DFT results

According to DFT-r2SCAN, MgZrN2 (R-3m) (at 300 K) has a 50% thermal conductivity accumulation frequency of 115 cm-1 and a 90% thermal conductivity accumulation frequency of 292 cm-1.

According to r2SCAN+U, Ba2Sr2Fe4O11 (Cmmm) (at 600 K) has a 50% thermal conductivity accumulation frequency of 62 cm-1 and a 90% thermal conductivity accumulation frequency of 332 cm-1.